Computed values

We ran r2SCAN+rVV10 on rhodium ditelluride (Pnnm) and found that its theoretical density is 8.32 g/cm3, its cohesion energy is 4.04 eV per atom and its total density of states (TDOS) at EF is 0.753 per eV per atom. Experiment gives RhTe2 (pyrite, Pa-3) a density of 8.89 g/cm³ (polycrystal, X-ray density from lattice parameter).

When the In3AuPt2Ti3Li2(101) surface (I-4m2) is calculated with DFT (r2SCAN) (remark: may be polar), the γ_surf is 1.62 J/m^2.

When the Hg3CrMo2B6P12(11-20) surface (P-62m) (spin-paired calculation) is calculated with DFT (r2SCAN), the γ_surf is 1.51 J/m^2.

When ZnSi2Se (R3m) is calculated with DFT (r2SCAN), the theoretical density is 3.89 g/cm3, the formation energy with respect to competing phases is 133 meV per atom and the cohesion energy is 3.63 eV per atom.

When Au3Cr11O18 (P-1) is calculated with r2SCAN+U, the bulk modulus B is 192 GPa.

When NbTiSi2Te2 (P4mm) (spin-orbit: if heavy) is calculated with the bands' velocities (r2SCAN, with PBEsol's spin-orbit correction), the unscreened free-carrier plasma energy (r2SCAN meta-GGA, any SOC correction included) is 3.02 eV.

We ran hybrid DFT (HSE06) on yttrium oxybromide (P4/nmm) and found that its computed smallest valence-to-conduction band separation at the same k-point is 5.77 eV.

When Ru2NbEr (Fm-3m) is calculated with hybrid DFT (HSE06) (remark: 4f levels left out), the computed energy band gap is 0.00 eV.

When NbTi3Fe3KO12 (R3) is calculated with r2SCAN+U, with HSE06's ε∞, the low-frequency dielectric constant is 114.5.

We ran DFT (r2SCAN) on Ta3AuO8 (P-1) and found that its ΔHf is -2.66 eV per atom.

We ran r2SCAN with the coupling to phonons on Co7NiSi16 (Fm-3m) and found that its r2SCAN electronic specific heat coefficient γ, including any spin-orbit correction is 21.04 mJ/(mol K²).

When AgGe2P3 (Cmc21) is calculated with HSE06+D3, the computed energy band gap is 0.92 eV.

When Al2AgSi2As5 (P21) (temperature: 300, grain: 50) is calculated with DFT (r2SCAN), the largest principal value of the r2SCAN BTE lattice thermal conductivity tensor at 300 K is 10.14 W/(m·K), the isotopically pure average lattice thermal conductivity at 300 K (r2SCAN, BTE) is 8.49 W/(m·K), the four-phonon scattering fraction for heat-carrying modes at 300 K from the Boltzmann transport equation with r2SCAN is 10.3 %, the phonon mean free path at 50% cumulative lattice thermal conductivity at 300 K (BTE, r2SCAN) is 300.1 nm, the lattice thermal conductivity κa at 300 K from r2SCAN BTE calculations is 7.46 W/(m·K) and the r2SCAN lattice thermal conductivity κL in the b direction at 300 K from the phonon Boltzmann equation is 10.14 W/(m·K).

When CrAlBeO4 (Pnma) (temperature: 600) is calculated with r2SCAN+U, the four-phonon contribution to the total scattering rate of heat-carrying phonons at 600 K (BTE, r2SCAN+U) is 3.7 % and the phonon mean free path at 50% cumulative lattice thermal conductivity at 600 K (BTE, r2SCAN+U) is 33.3 nm.

When Y3N2S (P-3m1) is calculated with DFT (r2SCAN), the minimum plasma frequency over polarization directions is 1.58 eV, the ratio of the second-largest to the largest principal plasma energy is 1, the solar absorptance of a flat surface is 56 %, the light transmittance τv of a layer of thickness 200 nm under daylight illumination is 12 %, the LSPR quality factor −ε′/ε″ (λ = 555 nm) is 0.00 and the optical reflectivity at a wavelength of 555 nm is 11 %.

When InAlF4 (Ima2) is calculated with PBE0, the computed smallest valence-to-conduction band separation at the same k-point is 4.40 eV, the theoretical density is 4.26 g/cm3 and the formation energy with respect to competing phases is 23 meV per atom.

We ran DFT (r2SCAN) on RhCoFe2 (P4/mmm) and found that its mean atomic volume is 12.5 Å³/atom.

When CuGeSbTeSe2 (R3m) is calculated with DFT (r2SCAN), the computed Kane energy EP of the lowest direct interband transition is 1.38 eV.

We ran DFT-PBEsol on ScBaGe2 (Cmcm) and found that its theoretical density is 5.15 g/cm3, its formation energy with respect to competing phases is 168 meV per atom and its total density of states (TDOS) at EF is 0.46 per eV per atom.

We ran DFT (r2SCAN) on Li2Ca6Sc4O11 (P-3m1) and found that its mean atomic volume is 13.0 Å³/atom.

We ran DFT (r2SCAN) on InCaSi (P3m1) and found that its net magnetic moment μ is 0.00 μB per atom.

When Mo3W8Te6S16 (P321) is calculated with HSE06+D3, the net magnetic moment μ is 0.00 μB per atom.

We ran r2SCANh on Ga2Al2Sb3As (P-4m2) and found that its ΔHf is -0.35 eV per atom.

We ran r2SCAN+rVV10 on the Cd2HgPoTe2(11-20) surface (P3m1) and found that its E_vac − E_VBM is 5.19 eV.